ScAl<sub>3</sub>B<sub>2</sub>N<sub>6</sub> (space group P1, #1) / PET-MAD-S 1.6+D3(BJ) (machine-learned potential) (remark: without LO-TO splitting) / highest phonon wavenumber at q = 0 (without LO–TO splitting) 967 cm⁻¹